First-principles data

Formula; Symmetry; Method; Result
Ga2AlAs3; Cm; DFT (PBE); average bond length from Al to its 4 closest atoms 2.482 angstrom
AlIn2GaP3As; P1; r2SCAN meta-GGA; average bond length from Al to its 4 closest atoms 2.407 angstrom
InAlP2; Cm; DFT (PBE); average bond length from Al to its 4 closest atoms 2.399 angstrom
monoclinic GaAl3Te2Se2; C2; DFT (PBEsol); average bond length from Al to its 4 closest atoms 2.922 angstrom
monoclinic Al2In4P3As3; Cm; r2SCAN meta-GGA; average bond length from Al to its 4 closest atoms 2.460 angstrom
monoclinic indium gallium aluminum nitride (InGaAlN3); P2_1; DFT-LDA; average bond length from Al to its 4 closest atoms 1.883 angstrom
orthorhombic GaInAl2As2Sb2; Pmm2; DFT (PBEsol); average bond length from Al to its 4 closest atoms 2.574 angstrom
triclinic In4Al2SbAs4P; P1; DFT (PBEsol); average bond length from Al to its 4 closest atoms 2.495 angstrom
monoclinic Al2GaB3As6; Cm; DFT (PBE); "average bond length from Al to its 4 closest atoms 2.433 angstrom; average bond length from B to its 4 closest atoms 2.160 angstrom"
monoclinic GaAlIn4As3Sb3; Cm; DFT (PBE); "average bond length from Al to its 4 closest atoms 2.597 angstrom; average bond length from Ga to its 4 closest atoms 2.635 angstrom"
InAl2GaSb4; Pmm2; DFT (PBE); average bond length from Al to its 4 closest atoms 2.708 angstrom
triclinic Ga5AlP2As4; P1; DFT (PBEsol); average bond length from Al to its 4 closest atoms 2.427 angstrom
AlBN2; Cm; r2SCAN meta-GGA; average bond length from Al to its 4 closest atoms 1.903 angstrom
InAlO3; Cm; DFT (PBEsol); average bond length from Al to its 4 closest atoms 1.875 angstrom
monoclinic Al6As5P; Cm; DFT (PBE); average bond length from Al to its 4 closest atoms 2.464 angstrom
monoclinic InAl3Ga2P4As2; Cm; r2SCAN meta-GGA; "average bond length from Al to its 4 closest atoms 2.410 angstrom; average bond length from In to its 4 closest atoms 2.540 angstrom"
monoclinic Ga3AlP2As2; Pm; DFT (PBEsol); "average bond length from Al to its 4 closest atoms 2.403 angstrom; average bond length from Ga to its 4 closest atoms 2.406 angstrom"
orthorhombic In2Al2PAs3; Amm2; DFT (PBEsol); average bond length from Al to its 4 closest atoms 2.454 angstrom
monoclinic Al3In3S2Se4; Cm; PBE+D3(BJ); average bond length from Al to its 4 closest atoms 2.495 angstrom
monoclinic indium aluminum gallium oxide (InAl2GaO6); Cm; DFT (PBE); average bond length from Al to its 4 closest atoms 1.796 angstrom
monoclinic GaAl3P2As2; Pm; DFT (PBEsol); "average bond length from Al to its 4 closest atoms 2.407 angstrom; average bond length from Ga to its 4 closest atoms 2.422 angstrom"
monoclinic indium gallium aluminum phosphide (InGa3Al2P6); C2; r2SCAN meta-GGA; average bond length from Al to its 4 closest atoms 2.368 angstrom
orthorhombic InAlPAs; I2_12_12_1; DFT (PBE); average bond length from Al to its 4 closest atoms 2.436 angstrom
orthorhombic Ga2Al2PSb3; Amm2; DFT (PBEsol); average bond length from Al to its 4 closest atoms 2.595 angstrom